PBEsol gives MgZn3O4 (Pmm2) (-2% biaxial strain in the (001) plane) an E(ε) − E(0) of 3.174 meV atom⁻¹ and a mean biaxial stress (tension positive) of -2.120 GPa.
PBE+D4 gives ordered In0.5Ga0.5N (P-4m2) (under uniaxial strain of +2% in the [110] direction) an E(ε) − E(0) of 1.830 meV atom⁻¹ and a σ (uniaxial, tension positive) of 2.358 GPa.
LDA gives Sb2S3 (R-3m) (+0.75% biaxial strain in the (0001) plane) an E(ε) − E(0) of 0.887 meV atom⁻¹ and a mean biaxial stress (tension positive) of 0.816 GPa.
LDA gives LiZnP (F-43m) (-0.5% uniaxial strain along [001]) an E(ε) − E(0) of 0.142 meV atom⁻¹ and a σ (uniaxial, tension positive) of -0.601 GPa.
PBEsol predicts that ordered Ga0.75Al0.25As (P3m1) (under uniaxial strain of -1.5% in the [0001] direction) has an E(ε) − E(0) of 2.296 meV atom⁻¹ and a σ (uniaxial, tension positive) of -2.120 GPa.
PBEsol gives AlScYN3 (P3m1) (-2.4% biaxial strain parallel to (10-10)) an E(ε) − E(0) of 17.95 meV atom⁻¹ and a mean biaxial stress (tension positive) of -10.84 GPa.
SevenNet-l3i5 (machine-learned potential) predicts that Cu2SnS3 (Cm) (+2% uniaxial strain along [100]) has an E(ε) − E(0) of 1.386 meV atom⁻¹ and a σ (uniaxial, tension positive) of 1.091 GPa.
PBEsol predicts that MgSO (R3m) (+1.6% biaxial strain parallel to (0001)) has an E(ε) − E(0) of 3.128 meV atom⁻¹ and a mean biaxial stress (tension positive) of 2.267 GPa.
SevenNet-l3i5+D3(BJ) (machine-learned potential) predicts that ordered In0.25Ga0.75Se0.75S0.25 (P3m1) (-2.4% equibiaxial strain in (0001), other strain components zero) has an E(ε) − E(0) of 10.28 meV atom⁻¹ and a mean biaxial stress (tension positive) of -2.872 GPa.
GFN1-xTB (tight binding) gives ordered Sn0.5Ge0.5 (I-4m2) (-0.5% biaxial strain parallel to (110)) an E(ε) − E(0) of 0.539 meV atom⁻¹ and a mean biaxial stress (tension positive) of -0.912 GPa.
MACE-MPA-0 (machine-learned potential) predicts that MgGeO3 (R32) (-0.8% biaxial strain parallel to (11-20)) has an E(ε) − E(0) of 1.300 meV atom⁻¹ and a mean biaxial stress (tension positive) of -2.646 GPa.
PBE predicts that Hf3ZrO8 (P-4m2) (-2% biaxial strain in the (001) plane) has an E(ε) − E(0) of 16.78 meV atom⁻¹ and a mean biaxial stress (tension positive) of -11.91 GPa.